Simulation summary

| compound | space group | case | theory | result |
|---|---|---|---|---|
| CoC<sub>4</sub>O<sub>4</sub>·4H<sub>2</sub>O | C2/c | - | hybrid DFT (HSE06) | optical dielectric constant 2.63; refraction index 1.62; birefringence 0.266; normal-incidence reflectance below the band gap 0.056; α<sub>el</sub> 16.0 Å³ per formula unit |
| CaYAsSe | R3m | - | r²SCAN+rVV10 and r²SCAN | second-order elastic constant C<sub>11</sub> 125 GPa; second-order elastic constant C<sub>12</sub> 31.9 GPa; second-order elastic constant C<sub>13</sub> 38.6 GPa; second-order elastic constant C<sub>33</sub> 110 GPa; second-order elastic constant C<sub>44</sub> 51.0 GPa; second-order elastic constant C<sub>14</sub> 11.5 GPa |
| trihafnium tetranitride (Hf<sub>3</sub>N<sub>4</sub>) | Fd-3m | T = 300 K | DFT (r2SCAN) | 3rd-order/2nd-order force ratio in percent for thermal displacements with classical statistics 13; % of heat-carrying phonon scattering from 4ph processes 6; 100 × κ<sub>C</sub>/(κ<sub>P</sub> + κ<sub>C</sub>) 4 |
| Sc<sub>4</sub>Ti<sub>3</sub>O<sub>12</sub> | P1 | electrons as charge carriers | r²SCAN+SOC | Seebeck coefficient at 600 K and a carrier concentration of 1e+18 cm⁻³ -762 μV K⁻¹; Seebeck coefficient at 600 K and a carrier concentration of 1e+19 cm⁻³ -564 μV K⁻¹; Seebeck coefficient at 600 K and a carrier concentration of 1e+20 cm⁻³ -366 μV K⁻¹; Seebeck coefficient at 600 K and a carrier concentration of 1e+21 cm⁻³ -176 μV K⁻¹ |